DFT results

crystal	symmetry	theory	remark	result
Au (111) on a Mg₄Ta₂O₉ (0001) substrate	-	r²SCAN+rVV10	-	shortest distance across the interface 2.84 Å; interface dipole Δ 1.16 eV
MoSi₂ (001) on a Li₂ZrF₆ (10-10) substrate	-	r²SCAN+rVV10	-	shortest distance across the interface 2.87 Å; interface dipole Δ 0.335 eV
Ta4CN3	P-6m2	r2SCAN meta-GGA	-	shear modulus μ 232 GPa; tensile modulus 567 GPa
CoSi₂ (111) on a Ru₇B₃ (0001) substrate	-	r²SCAN+rVV10	-	ideal work of separation (W_sep) 4.80 J/m2; shortest distance across the interface 2.37 Å; contact potential difference Φ(CoSi₂) − Φ(Ru₇B₃) 0.528 eV
Ta₂Se (001) on a Ti₅Si₄ (001) substrate	-	r²SCAN+rVV10	-	ideal work of separation (W_sep) 1.20 J/m2; shortest distance across the interface 2.46 Å; contact potential difference Φ(Ta₂Se) − Φ(Ti₅Si₄) 0.122 eV
rhombohedral GeTe (11-20) covered by GaSb (110), coincidence cell 2	-	r²SCAN+rVV10 with HSE06 band edges	-	valence band offset ΔE_v (positive if lower in GeTe) -0.0469 eV; conduction band offset ΔE_c (positive if lower in GeTe) -0.138 eV
ordered CuGa₀.₅Al₀.₅O₂	P2/m	r2SCAN meta-GGA	-	high-frequency dielectric constant ε_∞ (r2SCAN) 5.35
Ni₂Si (001) on top of GaSb (110)	-	r²SCAN+rVV10 with HSE06 band edges	this method failed a lab check: a barrier's change between two metals on one substrate	Schottky barrier to the conduction band 0.311 eV; Schottky barrier to the valence band 0.303 eV
Ho (10-11) on top of YF₃ (010)	-	r²SCAN+rVV10 with HSE06 band edges	this method failed a lab check: a barrier's change between two metals on one substrate; 4f levels left out	Schottky barrier to the conduction band 2.49 eV; Schottky barrier to the valence band 7.82 eV
Ba₀.₅Ca₀.₅HfO₃/KNbO₃ heterojunction, strained to Ba₀.₅Ca₀.₅HfO₃ (001)	-	a dielectric-dependent hybrid + SOC	this method failed a lab check: barrier for electrons	conduction band offset ΔE_c (positive if lower in Ba₀.₅Ca₀.₅HfO₃) -2.65 eV
rhombohedral InSe (0001) covered by AlAs (111)A	-	r²SCAN+rVV10 with HSE06 band edges	-	valence band offset ΔE_v (positive if lower in InSe) 1.08 eV; conduction band offset ΔE_c (positive if lower in InSe) 1.94 eV
F-43m ZnSe(111)A on P4/mmm K2PdCl4(100)	-	r²SCAN+rVV10 with HSE06 band edges	-	valence band offset ΔE_v (positive if lower in K₂PdCl₄) 1.64 eV; conduction band offset ΔE_c (positive if lower in K₂PdCl₄) 0.930 eV